Computed values

With PBE, we obtain for a 2D slab of BiSb₃Se₂Te₄ an energy of mixing from Bi2Te2Se and Sb2Te2Se as such sheets of 5.104 meV/atom.
Calculations on the (110) surface of Ag₂AlCu₂ (I4mm, tetragonal) (film 8.4 angstroms in thickness) with PBEsol yield a density of states within about 0.2 eV of the Fermi level of 0.377 states/eV per atom.
With PBE, we obtain for Ge₃Si₅Sn₂ (R3m, rhombohedral) a lattice constant a of 4.082 Å and a lattice constant c of 50.33 Å.
With PET-MAD-S 1.6 (machine-learned potential), we obtain for the (110) surface of CoHf₂Mn (P4/mmm, tetragonal) (film 8.8 angstroms in thickness) a surface energy of 2.57 J/m2.
With HSE06@PBE, we obtain for the (001) surface of GeN₂OSi (P2₁, monoclinic) (film 19.2 angstroms in thickness) an ionization potential of 7.47 eV.
With PBEsol, we obtain for CuGaS2 (R-3m) a density of states within about 0.4 eV of the Fermi level of 0.380 states/eV per atom.
Calculations on the (010) surface of Al₅Cu₄Ni (Cm, monoclinic) (film 4.1 angstroms in thickness) with PBE yield a mean distance to the nearest neighbour of 2.473 Å, a distance between the film's outermost nuclei of 2.250 Å and a shortest distance between two atoms of 2.396 Å.
Calculations on the (100) surface of Pb₂SeTe (C2/m, monoclinic) (film 14.5 angstroms in thickness) with PBEsol yield an ionization potential of 4.12 eV.